Calculations on SbAl2B2As5 (space group R3m) with GGA-PBEsol yield an enthalpy of formation of 0.15 eV per atom.
Calculations on LaAuO (space group P4/nmm) with GGA-PBEsol yield an enthalpy of formation of -2.24 eV per atom.